First-principles data

## Sn3Se3S [#63]
r²SCAN+rVV10 results
nearest neighbours (Sn–S): 2.57 Å
nearest neighbours (Sn–Se): 2.85 Å

## Sr2NiAl4Ge2 [#139]
DFT (r2SCAN) results
nearest neighbours (Ni–Al): 2.48 Å
nearest neighbours (Al–Ge): 2.72 Å
nearest neighbours (Sr–Ge): 3.10 Å

## La2AuZnGe2 [#25]
DFT (r2SCAN) results
nearest neighbours (Zn–Ge): 2.45 Å
nearest neighbours (Au–Ge): 2.56 Å
nearest neighbours (La–Ge): 3.28 Å
nearest neighbours (La–Au): 3.30 Å

## LaRu2PdGa4 [#166]
DFT (r2SCAN) results
nearest neighbours (Pd–Ga): 2.55 Å
nearest neighbours (Ru–Ga): 2.55 Å
nearest neighbours (La–Ga): 3.12 Å

## In2TaCl6 [#139]
r²SCAN+rVV10 results
nearest neighbours (Ta–Cl): 2.36 Å
nearest neighbours (In–Cl): 3.42 Å

## KSn [#142]
DFT (r2SCAN) results
nearest neighbours (Sn–Sn): 2.96 Å
nearest neighbours (K–Sn): 3.70 Å

## Ba6Te3SeI2 [#12]
r²SCAN+rVV10 results
nearest neighbours (Ba–Se): 3.34 Å
nearest neighbours (Ba–Te): 3.38 Å
nearest neighbours (Ba–I): 3.53 Å

## ZrTi3Pd2 [#99]
DFT (r2SCAN) results
nearest neighbours (Ti–Pd): 2.69 Å
nearest neighbours (Zr–Ti): 2.97 Å

## VFeAs2 [#31]
DFT (r2SCAN) results
nearest neighbours (Fe–As): 2.41 Å
nearest neighbours (V–As): 2.41 Å

## Cu2(OH)3Cl [C2/m]
DFT (r2SCAN) results
nearest neighbours (O–H): 0.98 Å
nearest neighbours (Cu–O): 1.95 Å
nearest neighbours (H–Cl): 2.09 Å

## VZn [#11]
DFT (r2SCAN) results
nearest neighbours (V–V): 2.43 Å
nearest neighbours (Zn–Zn): 2.56 Å
nearest neighbours (V–Zn): 2.61 Å

## ZnInAlTe4 [#82]
r²SCAN+rVV10 results
nearest neighbours (Al–Te): 2.64 Å
nearest neighbours (Zn–Te): 2.66 Å
nearest neighbours (In–Te): 2.80 Å

## TlMnAsI6 [#149]
r²SCAN+U+rVV10 results
nearest neighbours (As–I): 2.87 Å
nearest neighbours (Mn–I): 2.90 Å
nearest neighbours (Tl–I): 3.40 Å

## Ti2Fe [#139]
DFT (r2SCAN) results
nearest neighbours (Ti–Fe): 2.57 Å

## Cs2K2CdAs2 [#166]
r²SCAN+rVV10 results
nearest neighbours (Cd–As): 2.47 Å
nearest neighbours (K–As): 3.52 Å
nearest neighbours (Cs–As): 3.65 Å

## BaSr3Pd [Pmn21]
r²SCAN+rVV10 results
nearest neighbours (Sr–Pd): 3.00 Å
nearest neighbours (Ba–Pd): 3.07 Å

## BaZnGa3 [#107]
DFT (r2SCAN) results
nearest neighbours (Zn–Ga): 2.63 Å
nearest neighbours (Ba–Ga): 3.44 Å

## AmCm4O10 [#166]
DFT (r2SCAN) results
nearest neighbours (Am–O): 2.18 Å
nearest neighbours (Cm–O): 2.33 Å

## ZnHf(SO4)3 [#161]
DFT (r2SCAN) results
nearest neighbours (S–O): 1.44 Å
nearest neighbours (Hf–O): 2.05 Å
nearest neighbours (Zn–O): 2.05 Å

## CrNiPt3 [#63]
DFT (r2SCAN) results
nearest neighbours (Cr–Pt): 2.63 Å
nearest neighbours (Ni–Pt): 2.63 Å

## WRu3Si2 [#123]
DFT (r2SCAN) results
nearest neighbours (Ru–Si): 2.46 Å
nearest neighbours (W–Ru): 2.76 Å

## Nd10Au3As8O10 [#87]
DFT (r2SCAN) results
nearest neighbours (Nd–O): 2.32 Å
nearest neighbours (As–As): 2.55 Å
nearest neighbours (Au–As): 2.57 Å

## NaAgHgBr4 [#74]
r²SCAN+rVV10 results
nearest neighbours (Hg–Br): 2.65 Å
nearest neighbours (Ag–Br): 2.82 Å
nearest neighbours (Na–Br): 2.90 Å

## Hf2Co3Ni4 [#69]
DFT (r2SCAN) results
nearest neighbours (Co–Co): 2.28 Å
nearest neighbours (Ni–Ni): 2.34 Å
nearest neighbours (Hf–Ni): 2.68 Å